{"compound": "LaMgInTe3", "space_group": "Cmcm", "method": "r²SCAN+rVV10", "E(VB) − E(VB−1) [eV]": 0.27}
{"compound": "(NH4)2Fe(SO4)2·6H2O", "space_group": "P2_1/c", "method": "r²SCAN+U+rVV10", "net spin moment [μ_B/atom]": 0.1}
{"compound": "IrRhMn2Ti2Si2", "space_group": "P-4m2", "method": "r2SCAN", "second-order elastic constant C11 [GPa]": 426, "second-order elastic constant C12 [GPa]": 169, "second-order elastic constant C13 [GPa]": 151, "second-order elastic constant C33 [GPa]": 445, "second-order elastic constant C44 [GPa]": 128, "second-order elastic constant C66 [GPa]": 147}
{"compound": "Sn3CaI8", "space_group": "R-3m", "method": "r²SCAN+rVV10", "average Bader volume per Ca atom [Å³]": 14.5, "average Bader volume per Sn atom [Å³]": 25.1, "average Bader volume per I atom [Å³]": 49.3}
{"compound": "Ni2LiSi", "space_group": "Fm-3m", "method": "r2SCAN", "Fermi-level DOS projected onto Ni 3d orbitals (per eV per Ni atom)": 0.72, "Fermi-level DOS projected onto Si 3p orbitals (per eV per Si atom)": 0.44}
{"compound": "AlZn6PtBa2", "space_group": "R-3m", "method": "r2SCAN", "V/N [Å³ per atom]": 23}
{"compound": "Rb2BaPbSb2", "space_group": "Pmc21", "method": "r²SCAN+rVV10", "calculated minimum direct band gap [eV]": 0.55, "calculated band-gap energy (incl. SOC) [eV]": 0.14}
{"compound": "C14H24O2", "space_group": "P2_1", "method": "HSE06", "calculated Eg [eV]": 5.5}
{"compound": "La2EuPt3Pb3", "space_group": "Amm2", "method": "r2SCAN", "La 5d PDOS per atom integrated over occupied states": 2.1, "lanthanum 5d band centre (filled states only, Fermi level at zero) [eV]": -2.61, "La 4f PDOS per atom integrated over occupied states": 0.2, "lanthanum 4f band centre (filled states only, Fermi level at zero) [eV]": -1.98, "Eu 5d PDOS per atom integrated over occupied states": 1.7, "europium 5d band centre (filled states only, Fermi level at zero) [eV]": -3.00}
{"compound": "BiInAu2", "space_group": "Pm", "method": "r2SCAN", "Fermi-level DOS projected onto Au 5d orbitals (per eV per Au atom)": 0.087, "Fermi-level DOS projected onto In 5s orbitals (per eV per In atom)": 0.13, "Fermi-level DOS projected onto In 5p orbitals (per eV per In atom)": 0.37, "Fermi-level DOS projected onto Bi 6s orbitals (per eV per Bi atom)": 0.033, "Fermi-level DOS projected onto Bi 6p orbitals (per eV per Bi atom)": 0.56}
{"compound": "Cr2PdCsO8", "space_group": "P-3", "method": "r2SCAN", "me* [m₀]": 3.90}
{"compound": "AlCoLa4", "space_group": "F-43m", "method": "r2SCAN", "Fermi-level DOS projected onto La 5d orbitals (per eV per La atom)": 0.98, "Fermi-level DOS projected onto La 4f orbitals (per eV per La atom)": 0.11, "Fermi-level DOS projected onto Co 3d orbitals (per eV per Co atom)": 0.65, "Fermi-level DOS projected onto Al 3p orbitals (per eV per Al atom)": 0.39}